Crystal; Symmetry; Case; Theory; Remark; Result
tetragonal RuPt; P4/mmm, no. 123; neutral platinum-site vacancy (VPt), 32-atom cell, Pt-rich; SevenNet-0 (machine-learned potential); -; formation energy 1.5 eV
monoclinic Sn5SiN8; Pm, no. 6; -; MS2; -; enthalpy of mixing ΔH_mix from the P63/m end members Si3N4 and Sn3N4 73.52 meV atom⁻¹
trigonal MgZn2S2Te; P3m1, no. 156; neutral magnesium-site vacancy (VMg), 54-atom cell; LC-ωPBE; doubtful: the k-mesh, or the interpolation on it, may be too coarse; "computed largest Eg near the Fermi energy 3.639 eV; computed E_gap (HOMO-LUMO) 3.639 eV; total spin magnetic moment of the cell 2 μ_B; highest spin magnetic moment among all atomic sites 0.214 μ_B"
LaO2; Amm2; (010) surface, 3.7 Å film; HISS; -; computed band gap Eg 4.4 eV
monoclinic Hf4Pt3Au; Pm, no. 6; -; r2SCAN+rVV10; -; DOS near EF (about ±0.4 eV) 0.580 states/eV per atom
hexagonal TiMoS2Te2; P-6m2, no. 187; -; r2SCAN+rVV10; -; DOS near EF (about ±0.4 eV) 0.560 states/eV per atom
orthorhombic Al6As5Sb; C222, no. 21; neutral native aluminum interstitial (Al_i), 24-atom cell, from the pure elements; LAK; doubtful: it includes the strain energy of another functional's geometry; formation energy 4.2 eV
cubic Ag3AsSe4; P-43m, no. 215; sulfur atom occupying a selenium lattice site (SSe), 1 in 16; LDA; -; DOS near EF (about ±0.4 eV) 0.444 states/eV per atom
WMoPt4; P4/mmm; (110) surface, 5.8 Å film; HISS+SOC; -; DOS near EF (about ±0.2 eV) 0.599 states/eV per atom
tetragonal Nb2Ru (001); I4/mmm, no. 139; 4.8 Å film; HSE06; -; DOS near EF (about ±0.2 eV) 0.998 states/eV per atom
Cs4Au2AsP; Amm2; -; HSE06; -; average volume per atom 37 A^3/atom
orthorhombic Mo2CoB2 (100); Immm, no. 71; 7.9 Å film; r2SCAN; doubtful: the cells may differ in a second way, such as a distortion that only some of them made, so their differences needn't come from the stated change; WF 4.6 eV
hexagonal Ti4C2GeSn (11-20); P-6m2, no. 187; 6.2 Å film; HSE06; doubtful: it includes the strain energy of another functional's geometry; E_surf 2.4 J/m^2
tetragonal BeCN2 (110); I-42d, no. 122; 8.1 Å film; r2SCAN+D4; -; computed Eg^dir 5.077 eV
cubic PuRh3; Pm-3m, no. 221; neutral plutonium-on-rhodium antisite (PuRh), 32-atom cell, Pu-rich; r2SCAN; doubtful: it includes the strain energy of another functional's geometry; formation energy -18.0 eV
triclinic SnGe; P-1, no. 2; neutral germanium-site vacancy (VGe) (site 3 of 3), 24-atom cell, Ge-rich; PET-OMat-S (machine-learned potential); -; formation energy 1.5 eV